Calculated properties

## 4H-SiC (P63mc), Y on Si's site, 4H polytype, quasi-cubic (k) Si site, charge -1, no free-carrier scattering, averaged over directions
HSE06 (partly with r²SCAN force constants) + T-matrix and Boltzmann transport results
remark: the same calculation in r2SCAN missed its lab check on dopants that give free carriers; the defect's scattering is probably a little low; from a small supercell, whose images affect the defect strongly
threshold defect concentration (lowering the lattice thermal conductivity at 300 K by 10%): 1.1e+18 cm⁻³
threshold defect concentration (lowering the lattice thermal conductivity at 300 K by 50%): 3.6e+19 cm⁻³